First-principles data

- MgO, gold on the magnesium site, charge 0, spin 1/2, about D4h symmetry, nucleus: Au with 6 O at 2.19 to 2.37 Å, part of the defect and with the most spin: PBEsol on HSE06 geometries (remark: transition-metal guests' couplings missed their lab check; the orbital term is left out, and may be large) isotropic hyperfine parameter a for ¹⁹⁷Au -117 MHz, gold-197 anisotropic hf parameter b (A∥ = a + 2b) -22.8 MHz